A thin (110)-oriented layer of ScAg (~10 Å thick, outermost Sc replaced by La) was studied in GGA-PBE, where its D(E) averaged from about 0.2 eV below to about 0.2 eV above EF equals 1.161 states/eV per atom.
A nanosheet of Nb₂WMoS₈ in No. 8 (number of layers: 2) was studied in optB88-vdW, where its D(E) averaged from about 0.2 eV below to about 0.2 eV above EF equals 0.486 states/eV per atom.
Within PW91, an ordered Hf₀.₅Ti₀.₅Si₂(010) slab in No. 38 (5.4 Å thin film) is found to have a D(E) averaged from about 0.2 eV below to about 0.2 eV above EF of 0.785 states/eV per atom.
a L12-ordered Fe₃Pd(111) slab (6.4 Å thin film) was studied in vdW-DF, where its D(E) averaged from about 0.2 eV below to about 0.2 eV above EF equals 1.277 states/eV per atom, its spin polarization ratio near the Fermi energy equals -67.39 % and its largest local spin magnetic moment μ_spin equals 2.883 μ_B.
a C54 TiGe₂(010) slab (6.4 Å thin film) was studied in GGA-PBEsol, where its D(E) averaged from about 0.2 eV below to about 0.2 eV above EF equals 0.510 states/eV per atom.
Sn₂GePb in No. 156 was studied in GGA-PBEsol, where its D(E) averaged from about 0.2 eV below to about 0.2 eV above EF equals 0.217 states/eV per atom and its average vF equals 4.133 10⁵ m/s.
a rutile WO₂(001) slab in No. 136 (6.8 Å thin film) was studied in WC, where its D(E) averaged from about 0.2 eV below to about 0.2 eV above EF equals 0.168 states/eV per atom.
A thin (110)-oriented layer of LiRuGa₂ (~11 Å thick, outermost Ga replaced by In) was studied in GGA-PBE, where its D(E) averaged from about 0.2 eV below to about 0.2 eV above EF equals 0.525 states/eV per atom.
VSnSSe₃ in No. 8 was studied in PBE+D3(BJ), where its D(E) averaged from about 0.2 eV below to about 0.2 eV above EF equals 0.479 states/eV per atom, its spin polarization ratio near the Fermi energy equals 35.00 % and its largest local spin magnetic moment μ_spin equals 0.732 μ_B.
A thin (100)-oriented layer of WGeSi (~8 Å thick, outermost Ge replaced by Sn) was studied in GGA-PBEsol, where its D(E) averaged from about 0.2 eV below to about 0.2 eV above EF equals 0.532 states/eV per atom.
PtNi₂Al₃ in No. 65 was studied in GGA-PBE, where its D(E) averaged from about 0.2 eV below to about 0.2 eV above EF equals 0.391 states/eV per atom.
A thin (110)-oriented layer of LiAg (thickness t ≈ 13 Å) was studied in GGA-PBE (remark: doubtful), where its D(E) averaged from about 0.2 eV below to about 0.2 eV above EF equals 0.320 states/eV per atom.
Within GGA-PBE, an ordered TaAs₀.₅P₀.₅(010) slab in No. 44 (10.2 Å thin film) is found to have a D(E) averaged from about 0.2 eV below to about 0.2 eV above EF of 0.504 states/eV per atom.
Within LDA, an ordered PtGe₀.₅Si₀.₅(100) slab in No. 51 (7.3 Å thin film) is found to have a D(E) averaged from about 0.2 eV below to about 0.2 eV above EF of 0.273 states/eV per atom.
Within GGA-PBE, D022 VNi₃ in No. 139 is found to have a D(E) averaged from about 0.2 eV below to about 0.2 eV above EF of 0.663 states/eV per atom and an average vF of 2.731 10⁵ m/s.
TiCd in No. 129 was studied in r²SCAN, where its D(E) averaged from about 0.2 eV below to about 0.2 eV above EF equals 0.532 states/eV per atom.
Within WC, Ti3NbCN3 in Cm is found to have a D(E) averaged from about 0.2 eV below to about 0.2 eV above EF of 0.374 states/eV per atom.
Within GGA-PBE, TaGeSi in No. 43 is found to have a D(E) averaged from about 0.2 eV below to about 0.2 eV above EF of 0.345 states/eV per atom.
Within LDA, a thin (110)-oriented layer of FeN (thickness t ≈ 9 Å) is found to have a D(E) averaged from about 0.2 eV below to about 0.2 eV above EF of 0.677 states/eV per atom.
Within r²SCAN, the (11-20) surface of Cr3TaCN3 in P3m1 (5.5 Å film) (remark: doubtful) is found to have a D(E) averaged from about 0.2 eV below to about 0.2 eV above EF of 0.785 states/eV per atom.
HfTa₂Si₆ in No. 21 was studied in LDA, where its D(E) averaged from about 0.2 eV below to about 0.2 eV above EF equals 0.211 states/eV per atom.
a fcc Pt(110) slab (4.2 Å thin film) was studied in r2SCAN+rVV10, where its D(E) averaged from about 0.2 eV below to about 0.2 eV above EF equals 2.305 states/eV per atom.
a tetragonal ZrAl₃(100) slab (6.0 Å thin film) was studied in r²SCAN, where its D(E) averaged from about 0.2 eV below to about 0.2 eV above EF equals 0.593 states/eV per atom.
The (10-10) surface of MnBi in P63/mmc (14.9 Å film) was studied in GGA-PBE, where its D(E) averaged from about 0.2 eV below to about 0.2 eV above EF equals 0.485 states/eV per atom, its spin polarization ratio near the Fermi energy equals -5.65 % and its largest local spin magnetic moment μ_spin equals 3.530 μ_B.